First-principles data

When Cs3Bi2Br9 (space group P-3m1) (-1.5% biaxial strain in the (0001) plane) is calculated with PBEsol, the calculated minimum vertical band gap is 2.451 eV. In the lab, unstrained Cs3Bi2Br9 (P-3m1) shows a band gap of 2.5 eV.
We ran BEEF-vdW on As3In4P (space group P3m1, no. 156) and found that its cell volume per atom is 29.4 Å³/atom.
We ran PBEsol on AgAuSn8 (space group C222) and found that its lowest zone-centre optic mode frequency (negative when imaginary) is 24.75 1/cm.
When Ga6PSb5 (space group Pmm2, no. 25) is calculated with PBEsol, the VRH shear modulus G is 32.17 GPa, the aggregate Young's modulus Y (VRH) is 80.56 GPa, the ν_H is 0.252, the empirically predicted hardness H_V is 4.857 GPa, the polycrystalline longitudinal elastic wave velocity v_l is 4.229 km/s and the speed of sound (shear waves, polycrystal) is 2.435 km/s.